KCsH2S2 (Pm) was studied in G0W0+BSE, where its lowest direct exciton binding energy equals 0.792 eV, its energy of the lowest optically active exciton equals 4.985 eV and its n(589 nm) with excitonic effects equals 1.741.